Simulation summary

- AGS (#38): PET-MAD-S 1.6 (machine-learned potential) formation energy per atom -0.3 eV/atom; vs lab value: AgGaS2 (I-42d): formation enthalpy -302.8 kJ/mol (298 K, EMF)